DFT results

1. amorphous Ti50Zr50 oxide: r2SCAN meta-GGA (remark: a learned potential made the glass) static relative permittivity 26.9
2. amorphous Ge16Se84: r2SCAN meta-GGA (remark: a learned potential made the glass) static relative permittivity 8.01
3. amorphous 50ZrO2–30TiO2–20BaO (mol%): r2SCAN meta-GGA (remark: a learned potential made the glass) static relative permittivity 19.9
4. amorphous Si14Ge8Te42S36: r2SCAN meta-GGA (remark: a learned potential made the glass) static relative permittivity 13.4
5. amorphous Si43La24Nb19Al14 oxide: r2SCAN meta-GGA (remark: a learned potential made the glass) static relative permittivity 12.1
6. amorphous 71SiO2–22.6Al2O3–6.5La2O3 (mol%): r2SCAN meta-GGA (remark: a learned potential made the glass) static relative permittivity 6.79
7. amorphous N38Si32H30 (density 2.687 g/cm³): r2SCAN meta-GGA (remark: a learned potential made the glass) static relative permittivity 7.97
8. amorphous As5Te58Se37: r2SCAN meta-GGA (remark: a learned potential made the glass) static relative permittivity 24.5
9. amorphous Sn65Ga35 oxide: r2SCAN meta-GGA (remark: a learned potential made the glass) static relative permittivity 15.0
10. amorphous 58.1ZnO–11.7Ga2O3–22.3WO3–7.8SiO2 (mol%): r2SCAN meta-GGA (remark: a learned potential made the glass) static relative permittivity 10.6
11. amorphous 66.7SiO2–20K2O–10P2O5–3.3Na2O (mol%): r2SCAN meta-GGA (remark: a learned potential made the glass) static relative permittivity 5.25
12. amorphous Ge31Si19S31Te19: r2SCAN meta-GGA (remark: a learned potential made the glass) static relative permittivity 12.5